Simulation summary

Y6NiBr10 in No. 2; HSE06; computed least direct gap 0.96 eV; computed band gap with spin-orbit coupling 0.85 eV
RbBa2(N3)5 in No. 13; HSE06; computed least direct gap 5.18 eV; computed band gap with spin-orbit coupling 5.10 eV
TlAgMnCl5 in P-1; HSE06; computed least direct gap 0.65 eV; computed band gap with spin-orbit coupling 0.60 eV
K2MoBr4Cl2 in C2/m; HSE06; computed least direct gap 1.59 eV
C6H11NO in No. 15; r2SCAN+rVV10; computed least direct gap 4.98 eV
Li2CdHfF8 in I-4; HSE06; computed least direct gap 8.37 eV; computed band gap with spin-orbit coupling 8.18 eV; computed least direct gap with spin-orbit coupling 8.36 eV
Sr3CaN2Cl2 in No. 8; r2SCAN; computed least direct gap 2.29 eV
Sn2PoS6 in No. 162; HSE06; computed least direct gap 2.48 eV; computed band gap with spin-orbit coupling 1.50 eV; computed least direct gap with spin-orbit coupling 1.63 eV